Crystal & Space group & System & Functional & D(E) averaged from about 0.4 eV below to about 0.4 eV above E_F [states/eV per atom] \\
\hline
Pt2Ni6GeSi3 & Pm & As substituting for Si (site 1 of 3), 1 in 6 & rev-vdW-DF2 & 0.344 \\